Computed values

compound; system; theory; remark; quadrupole coupling C_Q of ⁷¹Ga [MHz]; field-gradient asymmetry η
amorphous InGaZnO4 cooled from the melt at 270 K/ps; Ga atom (bonded to 5 O at 1.90 to 2.02 Å), defect-free, quenched sample 6; r2SCAN meta-GGA; "such values missed their lab check; a learned potential made the glass"; 18.3; 0.65
amorphous InGaO_x (In/Ga = 1/5); "Ga atom (bonded to 4 O; 3.93 Å from the defect) at an O vacancy holding two H (charge 0; as two H on metals; the missing O was bonded to 3 Ga; nearest metals Ga at 2.0 Å, Ga at 2.0 Å, Ga at 2.5 Å, Ga at 3.2 Å and Ga at 3.6 Å)"; r2SCAN meta-GGA; "such values missed their lab check; a learned potential made the glass"; -13.9; 0.73